DFT results

When A15 Nb3Ga (Pm-3n) (r2SCAN structure) is calculated with r2SCAN with spin–orbit coupling + Boltzmann transport with a constant relaxation time (remark: the same calculation in r2SCAN missed its lab check on Hall coefficients for a constant mean free path; the lattice has imaginary phonons at 295 K in one or more functionals; the mean Hall coefficient's sign depends on the scattering that is assumed), the ordinary weak-field Hall coefficient at 295 K (negative if electron-like) is 0.796 ×10⁻¹⁰ m³/C. When Se substituting for N at an intrinsic stacking fault (ISF) on (111) in cubic AlN (aluminum nitride) (F$\bar{4}$3m) (charge +1, relative to its site in the bulk on the polar fault's lower-energy side) is calculated with r2SCAN (VASP) (remark: not checked against measurements; uncertain by about 0.02 eV from the potential step across the fault), the site energy (0.3 Å from the fault's middle towards the anion face, in hexagonal stacking) is 0.548 eV, the site energy (2.2 Å from the fault's middle towards the cation face, in hexagonal stacking) is 0.137 eV, the site energy (2.8 Å from the fault's middle towards the anion face, in cubic stacking) is 0.553 eV, the site energy (4.7 Å from the fault's middle towards the cation face, in cubic stacking) is -0.123 eV and the site energy (12.3 Å from the fault's middle towards the cation face, in cubic stacking) is 0.005 eV. We ran DFT (r2SCAN) on tetragonal (P42/nmc) HfO2 (clamped to the polar phase's (001) plane at -3% biaxial strain, in its own lowest orientation) (remark: not checked against measurements) and found that its mean optical permittivity is 4.74. We ran r2SCAN+rVV10 on polar orthorhombic (Pca21) Hf0.5Zr0.5O2 with Y on 3.12% of the cation sites, Gd on 3.12% of the cation sites and compensating vacancies on 1.56% of the O sites (stress-free, one quasi-random Hf15Zr15YGdO63 cell) and found that its effective coordination number of Y is 6.7, its mean bond length of Y is 2.266 Å, its effective coordination number of Hf is 6.7, its mean bond length of Hf is 2.131 Å, its effective coordination number of Zr is 6.6 and its mean bond length of Zr is 2.142 Å. We ran detailed balance with unit sticking on rev-vdW-DF2 on MoCp(CO)2(NO) adsorbed on Mo(321) (remark: this method missed its lab check on binding energies) and found that its log10 of the desorption rate constant in s⁻¹ (200 °C) is -46.7, its log10 of the desorption rate constant in s⁻¹ (300 °C) is -34.9 and its log10 of the desorption rate constant in s⁻¹ (400 °C) is -26.6. When the gas-phase dissociative electron attachment e⁻ + EtCpH → C5H5⁻ (SMILES [C]1=CC=CC1) + C2H5 (parent molecule: 1-ethylcyclopentadiene) is calculated with ωB97M-V//ωB97X-D3(BJ) (remark: not checked against measurements), the thermochemical threshold energy at 0 K is 3.29 eV. When an O vacancy with added 2 H near the interface of amorphous SiO2 on amorphous InGaZnO4 (model 2) (0.5 Å into the amorphous InGaZnO4 from interface 2) is calculated with DFT (r2SCAN) (remark: one site in one model; the defect moves or rebonds away from this site; a lower structure may be missing; the passivant doesn't stay bonded at the defect; a nearby site is lower; a lower state of another sort isn't counted; includes a wider rearrangement of the stack; an unsure charge correction; not checked against measurements), the binding energy (positive if bound) relative to 2 separate atoms of interstitial H 5.0 Å into the amorphous SiO2 (Fermi level at the VBM of amorphous InGaZnO4) is 0.42 eV and the binding energy (positive if bound) relative to 2 separate atoms of interstitial H 5.0 Å into the amorphous SiO2 (Fermi level at the CBM of amorphous InGaZnO4) is 0.42 eV. We ran harmonic transition-state theory on rev-vdW-DF2 on the reaction Rh(C2H4)2(Cp)* → Rh(cyclo[CCHCHCHCH])(C2H4)2* + H* on Rh(111) precovered with 1.9 (Cp) per nm² (1.57 nm² cell) (remark: this method missed its lab check on clean surfaces' barriers; may be too fast, as any rise to the separated fragments isn't counted) and found that its log10 of the forward rate constant in s⁻¹ (200 °C) is 9.7, its log10 of the forward rate constant in s⁻¹ (300 °C) is 10.3 and its log10 of the forward rate constant in s⁻¹ (400 °C) is 10.8. When the reaction HI* → H* + I* on Al-terminated θ-CuAl2(001) precovered with 10.9 F per nm² (1.46 nm² cell) is calculated with r2SCAN+rVV10//rev-vdW-DF2 (remark: the same calculation in rev-vdW-DF2 missed its lab check on clean surfaces' barriers; the surface itself rearranges; the layer rearranges into a lower form than its reference; the layer has a lower arrangement that the search missed; counts from the reactant's rearranged layer; the top may be too high, as its layer is in a higher form than the reactant's; the search may have missed a lower arrangement of the layer; may include a further rebuilding of the surface; only an estimate, as no saddle converged; the top lies below the separated reactants or products), the activation barrier from the adsorbed reactant is -0.27 eV. We ran transition-state theory on rev-vdW-DF2//r2SCAN+rVV10 on bis(ethylcyclopentadienyl)ruthenium adsorbed on a full inhibitor layer of butylamine (bound by BuNH2 → C4H10N* + ½ H2; 6.1 per nm²) on clean Cu(111) (1.48 nm² cell, gas at 10 Pa) (remark: not checked against measurements; with estimated vibrations) and found that its log10 of the equilibrium fractional coverage by the intact molecule, ignoring reactions (250 °C) is -11.7. When the gas-phase ligand exchange Si(CH3)3(N(CH3)2) + SiH3N(CH3)2 → Si(CH3)2(N(CH3)2)2 + SiH3CH3 is calculated with transition-state theory with Eckart tunneling on PW6B95-D3(BJ)//ωB97X-D3(BJ) (remark: not checked against measurements), the log10 of the rate constant in cm³ molecule⁻¹ s⁻¹ (100 °C, high-pressure limit) is -46.2, the log10 of the rate constant in cm³ molecule⁻¹ s⁻¹ (200 °C, high-pressure limit) is -40.3, the log10 of the rate constant in cm³ molecule⁻¹ s⁻¹ (300 °C, high-pressure limit) is -36.3 and the log10 of the rate constant in cm³ molecule⁻¹ s⁻¹ (400 °C, high-pressure limit) is -33.5. We ran RPBE ΔSCF on r2SCAN+rVV10 geometries on a surface O atom (bonded to H and 3 Ti; donating an H bond to Br; level with the adsorbate-free surface's top heavy atom) beside reacted HBr (split into Br (with no bond to the surface) and H (on O)) on TiN(111) slab capped by a complete O plane in place of the next N plane, with one O–H bond per three capping O atoms (coverage 1.08 per nm²) (remark: its lab check passed, but had no case like this; an idealized termination; other products may be lower) and found that its core-level O 1s binding energy (from the Fermi level, calibrated to one measured line) is 531.32 eV. We ran DFT (r2SCAN) on S substituting for Al at the coincidence interface of Al3Sc(111) with Ru(0001) (one solute atom per 0.87 nm², matched at 3:13 surface cells, rotated by 16.1°, Ru strained by 2.7% and 2.7%) (remark: not checked against measurements; an idealized interface, with no sites tried inside the Ru; the two sides sheared, so it depends on the coverage) and found that its segregation energy from a substitutional site in bulk Al3Sc (negative if bound) (most stable site) is -1.03 eV. When an O atom (bonded to 1 In and 3 Zn at 1.94 to 2.25 Å) in amorphous In-Ga-Zn oxide (In:Ga:Zn = 1:1:2) (defect-free, quenched sample 1) is calculated with DFT (r2SCAN) (remark: such values missed their lab check; a learned potential made the glass), the quadrupole coupling C_Q of ¹⁷O is 0.95 MHz and the field-gradient asymmetry η is 0.83. When rutile TiO2 ((001) film clamped to the lattice of MoO2, space group I-4) is calculated with DFT (PBEsol) (remark: not checked against measurements), the calculated band gap is 2.3 eV. When a substrate-free layer, 2.97 nm thick, parallel to the (101) plane of tetragonal WSi$_{2}$ (tungsten disilicide) (I4/mmm) (30 atomic layers, both faces Si-terminated and cut 0.99 Å above the next W layer) is calculated with DFT (r2SCAN) (remark: not checked against measurements), the excess energy over the bulk crystal (0 K) is 0.128 eV/atom and the excess energy per nominal surface area (0 K) is 2.26 J/m². We ran DFT (r2SCAN) on cleavage on the (211) plane of ZrC (Fm-3m) (a cut that shares one atomic plane's atoms between the two sides, with C outermost on one side and Zr on the other) (remark: r2SCAN probably overstates the clean faces' magnetism; this cut was chosen for its relaxed work, and a flat one may break fewer bonds) and found that its traction (at a rigid opening of 1.05 Å) is 48.4 GPa, its traction (at a rigid opening of 1.4 Å) is 37.0 GPa, its traction (at a rigid opening of 1.9 Å) is 22.4 GPa, its traction (at a rigid opening of 2.6 Å) is 7.70 GPa and its traction (at a rigid opening of 3.6 Å) is 1.93 GPa. We ran r2SCAN+rVV10 on the band of the symmetric N-H stretch of NH2 bonded to Si (2 modes per cell) at the reacting site after the step N-H* + Hf(NEtMe)4 → N-Hf(NEtMe)3* + HNEtMe on β-Si$_{3}$N$_{4}$(0001) with 6.0 NH$_{2}$/nm² and 6.0 NH/nm² (1.5 nm² cell) (remark: not checked against measurements; the product may have lower forms) and found that its infrared intensity (per cell, field normal to the surface) is 8.3 km/mol. When the reaction CH2NHC* → CH2NC* + H* on Ni-terminated δ-Ni2Si(100) (axes b < a < c) is calculated with harmonic transition-state theory on optB88-vdW//rev-vdW-DF2 (remark: the same calculation in rev-vdW-DF2 missed its lab check on barriers), the log10 of the forward rate constant in s⁻¹ (200 °C) is 6.0, the log10 of the forward rate constant in s⁻¹ (300 °C) is 7.4, the log10 of the forward rate constant in s⁻¹ (400 °C) is 8.3 and the log10 of the backward rate constant in s⁻¹ (300 °C, per site at unit coverages) is 1.5. When gaseous Ti(NH2)3(NMe2) (name: triamido(dimethylamido)titanium) is calculated with ωB97X-D3(BJ), the zero-point energy is 4.257 eV. When Si–N bond cleavage by HF together with H$_{3}$O⁺ in the silicon nitride cluster model Si(OH)$_{3}$-NH$_{2}$ in aqueous solution (3 further explicit waters, etchant at 1 mol/L, its parts already together, associative path) is calculated with ωB97M-V/C-PCM//B3LYP-D4 (remark: this method missed its lab check; the change with temperature is unreliable; ωB97M-V's Si-N barriers are far below those from measured etch rates), the log10 of the Eyring rate per bond in s⁻¹ (80 °C, 1 mol/L of preassociated etchant) is 9.2. We ran r2SCAN+rVV10 on ZrO$_{2}$ in the tetragonal P42/nmc phase with 6.25% lanthanum and 6.25% tantalum substitution on the cation sublattice (clamped to the polar phase's (001) plane at +2% biaxial strain, in its own lowest orientation, one quasi-random Zr28La2Ta2O64 cell) (remark: not checked against measurements; the tetragonal cell is distorted, and is tetragonal only on average) and found that its mean optical permittivity is 4.99. We ran CCSD(T)//PBE0-D3(BJ) on the gas-phase reaction Y(OH)3 → Y(OH)2 + OH (remark: not checked against measurements) and found that its bond dissociation enthalpy at 298 K is 516.8 kJ/mol. When an O atom (of a hydroxyl; neighbours In at 2.23 Å (which has 5 O), In at 2.31 Å (6 O), In at 2.34 Å (3 O); H at 0.977 Å; 0.98 Å from the defect) at interstitial H (charge -1; as a hydroxyl; nearest metals In at 2.5 Å, In at 2.5 Å, In at 2.6 Å, Zn at 2.9 Å and Ga at 3.1 Å) in amorphous InGaZnO4 is calculated with LAK ΔSCF on r2SCAN geometries (remark: a learned potential made the glass; metals trap two of the electrons, and in HSE06 such forms are almost never as stable as charge +1; includes a lasting rearrangement of the glass; without the cell's charged background, about 0.2 eV higher per unit of positive charge), the core-level O 1s binding-energy shift (relative to its element's mean in the defect-free film) is 2.04 eV.